First-principles data

CuNiLa2C (P4/mmm, tetragonal), same cell size and shape as La2NiZnC by GGA-PBEsol -> mean density of states in a window of roughly ±0.2 eV centred on EF 0.837 states/eV per atom, highest spin moment of any atom 0.000 μB, direction-averaged ωp 4.212 eV, ωp (basal plane) 3.472 eV, bare c-axis plasma frequency ωp,c 5.396 eV, (ρλ)_avg over directions 11.53 10⁻¹⁶ Ω m²
CuRhYLa (Amm2, orthorhombic) by r²SCAN -> mean density of states in a window of roughly ±0.2 eV centred on EF 0.631 states/eV per atom, ⟨vF⟩ 4.150 10⁵ m/s, direction-averaged ωp 3.841 eV, (ρλ)_avg over directions 15.66 10⁻¹⁶ Ω m²
ZrAl2Ga (I4/mmm), on the lattice of ZrAl2Si by HSE06 -> mean density of states in a window of roughly ±0.2 eV centred on EF 0.224 states/eV per atom, ⟨vF⟩ 8.906 10⁵ m/s
MoV2TaSe6 (R3, rhombohedral), pressurized to 5 GPa by PBEsol+SOC (remark: doubtful) -> mean density of states in a window of roughly ±0.2 eV centred on EF 0.580 states/eV per atom, highest spin moment of any atom 1.704 μB, largest single-atom μ_orb (magnitude) 0.017 μB
Ga4InN3As2 (R3m, rhombohedral) by LDA -> mean density of states in a window of roughly ±0.2 eV centred on EF 0.121 states/eV per atom
VP2 (C2/m, monoclinic), uniaxial strain ε = -1.6% along [001] by HSE06 -> mean density of states in a window of roughly ±0.2 eV centred on EF 0.056 states/eV per atom, E_strain 3.950 meV atom⁻¹, uniaxial stress σ (positive in tension) -6.015 GPa
MgRuZn (Imma) by LDA -> mean density of states in a window of roughly ±0.2 eV centred on EF 0.493 states/eV per atom
ScHfTi2C4 (P2/m) by MS0 -> mean density of states in a window of roughly ±0.2 eV centred on EF 0.275 states/eV per atom
AgCuZn4 (C2/m) by GGA-PBEsol -> mean density of states in a window of roughly ±0.2 eV centred on EF 0.226 states/eV per atom, Hill shear modulus 31.97 GPa, Young's modulus (Voigt–Reuss–Hill average) 87.80 GPa, direction-averaged ωp 8.846 eV, (ρλ)_avg over directions 8.867 10⁻¹⁶ Ω m², VRH Poisson's ratio 0.373
TiTa2CN2 (P3m1), on the lattice of TiW2CN2 by r²SCAN -> mean density of states in a window of roughly ±0.2 eV centred on EF 0.412 states/eV per atom, spin polarisation near the Fermi level 22.45 %, highest spin moment of any atom 0.384 μB
PtAu2 (C2/m) by r²SCAN -> mean density of states in a window of roughly ±0.2 eV centred on EF 0.468 states/eV per atom
Ca2Ni (I4/mcm) by LDA -> mean density of states in a window of roughly ±0.2 eV centred on EF 0.654 states/eV per atom
CuAuLaCa (P3m1, trigonal) by r2SCAN+SOC -> mean density of states in a window of roughly ±0.2 eV centred on EF 0.887 states/eV per atom, ⟨vF⟩ 2.770 10⁵ m/s
PtMoVTi (F-43m, cubic) by SG4 -> mean density of states in a window of roughly ±0.2 eV centred on EF 1.098 states/eV per atom, ⟨vF⟩ 2.457 10⁵ m/s, Hill shear modulus 95.96 GPa, Young's modulus (Voigt–Reuss–Hill average) 252.8 GPa, elastic stiffness constant C11 363.6 GPa, elastic stiffness constant C12 164.6 GPa
CdZnPtRh (Pmmm, orthorhombic), same cell size and shape as RhPtZnIn by GGA-PBEsol -> mean density of states in a window of roughly ±0.2 eV centred on EF 0.430 states/eV per atom, direction-averaged ωp 5.590 eV, (ρλ)_avg over directions 11.12 10⁻¹⁶ Ω m²
Sn2CuCa3 (P4/mmm, tetragonal) by optB86b-vdW -> mean density of states in a window of roughly ±0.2 eV centred on EF 0.475 states/eV per atom
In2GaBBi2Sb2 (Pmm2) by r²SCAN -> mean density of states in a window of roughly ±0.2 eV centred on EF 0.085 states/eV per atom
ScZrLa2Ge2 (Immm, orthorhombic) by r²SCAN -> mean density of states in a window of roughly ±0.2 eV centred on EF 1.255 states/eV per atom
WNbSbP (Imm2, orthorhombic) by LDA -> mean density of states in a window of roughly ±0.2 eV centred on EF 0.422 states/eV per atom, ⟨vF⟩ 4.675 10⁵ m/s
GaAgZr (P-6m2, hexagonal) by LDA+SOC -> mean density of states in a window of roughly ±0.2 eV centred on EF 0.702 states/eV per atom, ⟨vF⟩ 3.700 10⁵ m/s
ZnIr2Ba2 (Immm, orthorhombic) by r2SCAN+D3(BJ)-ATM -> mean density of states in a window of roughly ±0.2 eV centred on EF 0.682 states/eV per atom
Ga7Hg (Fm-3m, cubic) by r²SCAN -> mean density of states in a window of roughly ±0.2 eV centred on EF 0.363 states/eV per atom
TiAl3-type InPd3 (I4/mmm, tetragonal), pressurized to 2.5 GPa by WC -> mean density of states in a window of roughly ±0.2 eV centred on EF 0.431 states/eV per atom, ⟨vF⟩ 6.113 10⁵ m/s
PbSn2Si5 (P-42m, tetragonal) by GGA-PBEsol -> mean density of states in a window of roughly ±0.2 eV centred on EF 0.024 states/eV per atom, Hill shear modulus 38.41 GPa, Young's modulus (Voigt–Reuss–Hill average) 96.04 GPa, elastic stiffness constant C11 101.0 GPa, elastic stiffness constant C12 44.85 GPa, elastic stiffness constant C13 46.08 GPa
NiAl4 (R-3m) by r²SCAN -> mean density of states in a window of roughly ±0.2 eV centred on EF 0.389 states/eV per atom
AlCa3O (Pm-3m, cubic), uniaxial strain ε = +1% along [110] by r²SCAN -> mean density of states in a window of roughly ±0.2 eV centred on EF 0.634 states/eV per atom
PdCu2In (P4/mmm) by HSE06 -> mean density of states in a window of roughly ±0.2 eV centred on EF 0.285 states/eV per atom, ⟨vF⟩ 10.55 10⁵ m/s
AuAg2MnS4 (I-42m, tetragonal), -0.5% (001) biaxial strain by SCAN+rVV10 -> mean density of states in a window of roughly ±0.2 eV centred on EF 0.489 states/eV per atom, spin polarisation near the Fermi level 51.45 %, highest spin moment of any atom 3.166 μB
BiPb2Sr (P4/mmm, tetragonal), -0.8% (110) biaxial strain by vdW-DF-C09 -> mean density of states in a window of roughly ±0.2 eV centred on EF 0.565 states/eV per atom, ⟨vF⟩ 6.246 10⁵ m/s, E_strain 0.923 meV atom⁻¹, average in-plane stress (tensile positive) -0.639 GPa
VTi2Si2 (P4/mbm, tetragonal), uniaxial strain ε = +1% along [110] by LDA (VWN) -> mean density of states in a window of roughly ±0.2 eV centred on EF 0.570 states/eV per atom
Mo3Ru3N4 (P4mm, tetragonal) by GGA-PBEsol -> mean density of states in a window of roughly ±0.2 eV centred on EF 0.747 states/eV per atom, spin polarisation near the Fermi level 2.83 %, highest spin moment of any atom 0.392 μB
NbTaGe (Fmmm, orthorhombic), uniaxial strain ε = +2% along [001] by r²SCAN -> mean density of states in a window of roughly ±0.2 eV centred on EF 0.643 states/eV per atom, E_strain 5.337 meV atom⁻¹, uniaxial stress σ (positive in tension) 4.967 GPa